Simulation summary

We ran HSE06 hybrid DFT on NbPdSi (Pnma) (-1% uniaxial strain along [100]) and found that its N(E) within ~0.4 eV of EF is 0.424 states/eV per atom, its ΔE vs. the undeformed cell is 0.926 meV/atom and its uniaxial stress (tension positive) is -2.000 GPa.